Computed values

r2SCAN+rVV10 gives FeBrCl (space group No. 10) a net magnetization of 0.0 μB per atom.
r2SCAN gives CsPb3O6 (space group No. 8) a net magnetization of 0.0 μB per atom.
r2SCAN gives Zr2CuAl3 (space group P63/mmc) a net magnetization of 0.2 μB per atom.
r2SCAN+rVV10 gives HgCl (mercurous chloride) (space group No. 15) a net magnetization of 0.0 μB per atom.
r2SCAN+rVV10 gives TcBr3 (space group R-3c) a net magnetization of 0.0 μB per atom.
r2SCAN predicts that YIr2Si2 (space group No. 129) has a net magnetization of 0.0 μB per atom.
PBE gives CaMnC (space group No. 131) a net magnetization of 0.0 μB per atom.
r2SCAN predicts that FeAuI4 (space group No. 82) has a net magnetization of 0.0 μB per atom.
PBE+U gives Li3FeSiO5 (space group No. 1) a net magnetization of 0.0 μB per atom.
r2SCAN+rVV10 gives NaHSO4 (sodium bisulfate) (space group No. 9) a net magnetization of 0.0 μB per atom.
PBE gives PbSe (space group Cmcm) a net magnetization of 0.0 μB per atom.
r2SCAN predicts that RaZnSbAs (space group No. 129) has a net magnetization of 0.0 μB per atom.
r2SCAN+U+rVV10 gives MgCoWCl7 (space group No. 13) (remark: the magnetic order is undecided) a net magnetization of 0.0 μB per atom.
PBE predicts that BaEu2SiO5 (space group I4/mcm) has a net magnetization of 1.6 μB per atom.
PBE predicts that NaSiH3 (sodium silanide) (space group No. 160) has a net magnetization of 0.0 μB per atom.
r2SCAN gives EuHfZr2N4 (space group R-3m) a net magnetization of 0.0 μB per atom.
r2SCAN+D4 gives Zr3Rh2IrBi3 (space group No. 44) a net magnetization of 0.0 μB per atom.
r2SCANh predicts that BeClF (space group No. 76) has a net magnetization of 0.0 μB per atom.
r2SCAN predicts that CaLa2TiO6 (space group No. 14) has a net magnetization of 0.0 μB per atom.
PBE gives LaP (lanthanum phosphide) (space group No. 194) a net magnetization of 0.0 μB per atom.
r2SCAN predicts that CsLa2CuSe6 (space group C2/m) has a net magnetization of 0.0 μB per atom.
r2SCAN+U gives Y2Mn7O10 (space group C2/m) a net magnetization of 0.0 μB per atom.
PBE predicts that Fe2SbF9 (space group No. 5) has a net magnetization of 0.0 μB per atom.
r2SCAN predicts that La2Cd3Pb3 (space group No. 47) has a net magnetization of 0.0 μB per atom.
PBE gives ReMn2 (space group No. 63) a net magnetization of 0.0 μB per atom.
r2SCAN+rVV10 predicts that Rb3Au3P2 (space group No. 166) has a net magnetization of 0.0 μB per atom.
r2SCAN+rVV10 gives CsK2BeCl5 (space group No. 140) a net magnetization of 0.0 μB per atom.
PBE predicts that Li7Pb2 (space group No. 164) has a net magnetization of 0.0 μB per atom.
r2SCANh predicts that Ac3O4(N3) (space group No. 65) has a net magnetization of 0.0 μB per atom.
r2SCAN+rVV10 predicts that Sr3Mn5As4Se2 (space group No. 8) has a net magnetization of 0.4 μB per atom.
PBE gives NaTlCr2O4 (space group C2/m) a net magnetization of 0.0 μB per atom.
r2SCAN gives ReB (space group Cmcm) a net magnetization of 0.0 μB per atom.